CH3N(CH3)CH2C(CH3)O(ads) on Ni2Al3(10-11) with Al termination; RPBE//rev-vdW-DF2 (remark: the same calculation in rev-vdW-DF2 missed its lab check on binding energies); harmonic free energy of adsorption at 10 Pa (200 °C): -0.11 eV; harmonic free energy of adsorption at 10 Pa (300 °C): 0.22 eV; harmonic free energy of adsorption at 10 Pa (400 °C): 0.55 eV
cyclo[CH2CH2CH2CH2CH2CH2] adsorbed on the mixed Mo/Si termination of tetragonal-phase MoSi2(110); optB88-vdW//rev-vdW-DF2 (remark: the same calculation in rev-vdW-DF2 missed its lab check on binding energies); harmonic free energy of adsorption at 10 Pa (200 °C): 0.39 eV; harmonic free energy of adsorption at 10 Pa (300 °C): 0.62 eV; harmonic free energy of adsorption at 10 Pa (400 °C): 0.84 eV
CO2 adsorbed on Al-terminated D023-ZrAl3(110); rev-vdW-DF2 (remark: this method missed its lab check on binding energies); harmonic free energy of adsorption at 10 Pa (200 °C): 0.15 eV; harmonic free energy of adsorption at 10 Pa (300 °C): 0.39 eV; harmonic free energy of adsorption at 10 Pa (400 °C): 0.64 eV
CH2CNCCH adsorbed on Co/Si-terminated CoSi2(110); rev-vdW-DF2 (remark: this method missed its lab check on binding energies); harmonic free energy of adsorption at 10 Pa (200 °C): -2.49 eV; harmonic free energy of adsorption at 10 Pa (300 °C): -2.15 eV; harmonic free energy of adsorption at 10 Pa (400 °C): -1.81 eV
CH3CH2CH2N(CH3)CH3 adsorbed on Al/Cu-terminated θ-CuAl2(101); rev-vdW-DF2 (remark: this method missed its lab check on binding energies); harmonic free energy of adsorption at 10 Pa (200 °C): 0.20 eV; harmonic free energy of adsorption at 10 Pa (300 °C): 0.47 eV; harmonic free energy of adsorption at 10 Pa (400 °C): 0.74 eV
Ru(CO)5(ads) on Ru(0001); rev-vdW-DF2 (remark: this method missed its lab check on binding energies; a ligand is bound by another atom than usual; some starts fell apart, so it may be short-lived); harmonic free energy of adsorption at 10 Pa (200 °C): -3.05 eV; harmonic free energy of adsorption at 10 Pa (300 °C): -2.73 eV; harmonic free energy of adsorption at 10 Pa (400 °C): -2.42 eV
Cu(hfac)(cod) adsorbed on Al/Cu-terminated η2-CuAl(001) (axes b < c < a), cod: 1,5-cyclooctadiene, hfac: hexafluoroacetylacetonate; rev-vdW-DF2 (remark: this method missed its lab check on binding energies; an adsorbed state has a lower form, perhaps behind a barrier; some starts fell apart, so it may be short-lived); harmonic free energy of adsorption at 10 Pa (200 °C): -1.72 eV; harmonic free energy of adsorption at 10 Pa (300 °C): -1.40 eV; harmonic free energy of adsorption at 10 Pa (400 °C): -1.08 eV
CH2C(OH)CHCO(ads) on Rh(100); RPBE//rev-vdW-DF2 (remark: the same calculation in rev-vdW-DF2 missed its lab check on binding energies); harmonic free energy of adsorption at 10 Pa (200 °C): -0.16 eV; harmonic free energy of adsorption at 10 Pa (300 °C): 0.17 eV; harmonic free energy of adsorption at 10 Pa (400 °C): 0.48 eV
MoH2Cp2 adsorbed on Mo(111); RPBE//rev-vdW-DF2 (remark: the same calculation in rev-vdW-DF2 missed its lab check on binding energies; an adsorbate's ring lies on the surface, and has nearly left its metal; some starts fell apart, so it may be short-lived); harmonic free energy of adsorption at 10 Pa (200 °C): -1.58 eV; harmonic free energy of adsorption at 10 Pa (300 °C): -1.30 eV; harmonic free energy of adsorption at 10 Pa (400 °C): -1.02 eV
adsorbed Mo(C6H6)2 on β-phase Mo2N(001) with a mixed Mo–N termination; rev-vdW-DF2 (remark: this method missed its lab check on binding energies; an adsorbed state has a lower form, perhaps behind a barrier); harmonic free energy of adsorption at 10 Pa (300 °C): -0.17 eV; harmonic free energy of adsorption at 10 Pa (400 °C): 0.10 eV
Al(CH3CH(CH2)CH3)2(C5H4Et) adsorbed on the Al/Ru-terminated (110) surface of RuAl; r2SCAN+rVV10//rev-vdW-DF2 (remark: the same calculation in rev-vdW-DF2 missed its lab check on binding energies; an adsorbate's ring lies on the surface, and has nearly left its metal; some starts fell apart, so it may be short-lived; the slab's lower magnetic state isn't used); harmonic free energy of adsorption at 10 Pa (200 °C): -2.38 eV; harmonic free energy of adsorption at 10 Pa (300 °C): -2.02 eV; harmonic free energy of adsorption at 10 Pa (400 °C): -1.66 eV
cyclic C(CHCH3)CHCHCHCH adsorbed on Al-terminated NiAl(100); rev-vdW-DF2 (remark: this method missed its lab check on binding energies); harmonic free energy of adsorption at 10 Pa (200 °C): -1.94 eV; harmonic free energy of adsorption at 10 Pa (300 °C): -1.65 eV; harmonic free energy of adsorption at 10 Pa (400 °C): -1.35 eV
MoBr4 adsorbed on Si-terminated Mo5Si3(110); r2SCAN+rVV10//rev-vdW-DF2 (remark: the same calculation in rev-vdW-DF2 missed its lab check on binding energies; some starts fell apart, so it may be short-lived); harmonic free energy of adsorption at 10 Pa (200 °C): -1.58 eV; harmonic free energy of adsorption at 10 Pa (300 °C): -1.29 eV; harmonic free energy of adsorption at 10 Pa (400 °C): -1.01 eV
Ir(EtCp)(cod) adsorbed on Ir(100), cod: 1,5-cyclooctadiene; optB88-vdW//rev-vdW-DF2 (remark: the same calculation in rev-vdW-DF2 missed its lab check on binding energies); harmonic free energy of adsorption at 10 Pa (200 °C): -0.45 eV; harmonic free energy of adsorption at 10 Pa (300 °C): -0.15 eV; harmonic free energy of adsorption at 10 Pa (400 °C): 0.13 eV
C6H6 adsorbed on Pt(111); rev-vdW-DF2 (remark: this method missed its lab check on binding energies); harmonic free energy of adsorption at 10 Pa (200 °C): -0.70 eV; harmonic free energy of adsorption at 10 Pa (300 °C): -0.42 eV; harmonic free energy of adsorption at 10 Pa (400 °C): -0.14 eV
adsorbed cyclo[CH(SiH3)CHCHCHCH] on Ni–Si-terminated NiSi(010) (lattice setting b < a < c); r2SCAN+rVV10//rev-vdW-DF2 (remark: the same calculation in rev-vdW-DF2 missed its lab check on binding energies); harmonic free energy of adsorption at 10 Pa (200 °C): -1.65 eV; harmonic free energy of adsorption at 10 Pa (300 °C): -1.32 eV; harmonic free energy of adsorption at 10 Pa (400 °C): -1.00 eV
SiI3N(CH3)2 adsorbed on Si/Ti-terminated C54-TiSi2(131) (axes a < b < c); optB88-vdW//rev-vdW-DF2 (remark: the same calculation in rev-vdW-DF2 missed its lab check on binding energies; an adsorbed state has a lower form, perhaps behind a barrier; some starts fell apart, so it may be short-lived); harmonic free energy of adsorption at 10 Pa (200 °C): -0.54 eV; harmonic free energy of adsorption at 10 Pa (300 °C): -0.25 eV; harmonic free energy of adsorption at 10 Pa (400 °C): 0.03 eV
SiI4 adsorbed on Ti5Si3(0001) exposing both Si and Ti atoms; RPBE//rev-vdW-DF2 (remark: the same calculation in rev-vdW-DF2 missed its lab check on binding energies; the program warned about an electronic state; some starts fell apart, so it may be short-lived); harmonic free energy of adsorption at 10 Pa (200 °C): 0.44 eV; harmonic free energy of adsorption at 10 Pa (300 °C): 0.70 eV; harmonic free energy of adsorption at 10 Pa (400 °C): 0.95 eV
SiFI3 on Si-terminated ZrSi2(021) (cell axes c < a < b); rev-vdW-DF2 (remark: this method missed its lab check on binding energies; some starts fell apart, so it may be short-lived); harmonic free energy of adsorption at 10 Pa (200 °C): 0.49 eV; harmonic free energy of adsorption at 10 Pa (300 °C): 0.75 eV; harmonic free energy of adsorption at 10 Pa (400 °C): 1.01 eV